FeNi2Co9N3 in P-3m1 by DFT-PBEsol -> V/N 9.9 Å^3/atom
Ti4CoNiAl5 in No. 6 by HISS -> V/N 15.0 Å^3/atom